1. tetragonal ZnGaAlTe$_{4}$ (#82): r2SCAN+rVV10 Ga quadrupolar coupling magnitude 0.885 MHz, highest Ga NQR frequency 0.442 MHz, electric field gradient V$_{zz}$ at Al -0.018 ×10²¹ V/m², aluminum electric field gradient (EFG) asymmetry parameter 0.00, Al quadrupolar coupling magnitude 0.063 MHz, highest Al NQR frequency 0.019 MHz
2. hexagonal Zr$_{6}$RhGa$_{2}$ (#189): r²SCAN bulk elastic modulus 114 GPa
3. tetragonal Pt$_{12}$Ga$_{3}$Sb (#123): r²SCAN ω$_{p}$ 2.30 eV, root-mean-square Fermi velocity 2.67 ×10⁵ m/s, λ × ρ$_{0}$ 27.0 ×10⁻¹⁶ Ω m², smallest intraband plasma frequency 1.34 eV, maximum plasma energy ħω_p 2.65 eV, ρλ product along the best axis 21.1 ×10⁻¹⁶ Ω m²
4. tetragonal Ti$_{2}$FeCoSb$_{2}$ (#115): r2SCAN+SOC magnetic anisotropy constant K 0.12 MJ/m³, MCA energy 0.075 meV per magnetic atom